First-principles data

| Crystal | System | Functional | Remark | Result |
|---|---|---|---|---|
| InGaZnO4 (amorphous, low density, 5.24 g/cm³) | O atom (of a hydroxyl; neighbours Ga at 1.86 Å (which has 4 O), Zn at 1.92 Å (4 O); H at 0.982 Å; 0.98 Å from the defect) at interstitial H (charge +1; as a hydroxyl; nearest metals Ga at 2.4 Å, Zn at 2.4 Å, In at 3.1 Å, Ga at 3.3 Å and Ga at 3.3 Å), 1 eV broadening, energies calibrated against the measured ZnO peak | r2SCAN with a full core hole | not checked against measurements; a learned potential made the glass | O K-edge absorption cross section at the 1st of 2 peaks 1.78 Mb; X-ray absorption cross-section σ at the 2nd of 2 O K-edge peaks 0.38 Mb |
| amorphous In-Ga oxide (In:Ga = 2:1) | O atom (neighbours Ga at 1.92 Å (which has 3 O), In at 2.19 Å (6 O), In at 2.21 Å (5 O), In at 2.42 Å (6 O); 2.7 Å from the defect) at an O vacancy (charge 0; the missing O was bonded to 2 In and 2 Ga; nearest metals Ga at 1.6 Å, Ga at 1.7 Å, In at 2.6 Å, In at 2.8 Å and Ga at 3.4 Å), 1 eV broadening, energy scale calibrated to ZnO's measured peak | LAK with a full core hole on r2SCAN geometries | not checked against measurements; a learned potential made the glass; includes a lasting rearrangement of the glass | O K-edge absorption cross section at the 1st of 4 peaks 1.07 Mb; X-ray absorption cross-section σ at the 2nd of 4 O K-edge peaks 0.56 Mb; absolute height of the 3rd of 4 oxygen K-edge absorption peaks 0.52 Mb; O K-edge NEXAFS peak height (absolute cross section, 4th of 4 peaks) 0.37 Mb |
| a-GaZnO (Ga:Zn = 1:5) | O atom (neighbours Zn at 1.94 Å (which has 4 O), Zn at 1.96 Å (4 O), Zn at 1.97 Å (4 O), Zn at 1.99 Å (4 O)), no defects, quench #7, broadening = 1 eV, energy calibrated to expt. ZnO peak | LAK with a full core hole on r2SCAN geometries | not checked against measurements; a learned potential made the glass | O K-edge absorption cross section at the 1st of 2 peaks 1.26 Mb; X-ray absorption cross-section σ at the 2nd of 2 O K-edge peaks 0.51 Mb |